{"formula": "Au4Cd3Zn", "sg": "Cmmm", "xc": "r2SCAN, from the Fermi surface", "⟨ħω_p⟩ [eV]": 7.93}
{"formula": "Sr3UO6", "sg": "P21/c, No. 14", "xc": "r²SCAN", "theoretical density [g/cc]": 6.13, "ΔE vs. competing phases [meV/atom]": 6, "atomization energy per atom [eV atom⁻¹]": 6.14}
{"formula": "InSn4", "sg": "P6/mmm, No. 191", "xc": "G₀W₀@r2SCAN", "G0W0 quasiparticle lifetime of electrons 2 eV above the Fermi level [fs]": 12.0, "electron IMFP at 2 eV (G0W0) [nm]": 16.8, "electron IMFP at 5 eV (G0W0) [nm]": 3.4, "τh at 2 eV (G₀W₀) [fs]": 7.6, "hole IMFP at 2 eV (G0W0) [nm]": 8.7}
{"formula": "FeTaO4", "sg": "P21/c, No. 14", "xc": "HSE06, on the structure from r2SCAN+U", "clamped-ion dielectric permittivity ε(∞)": 5.32}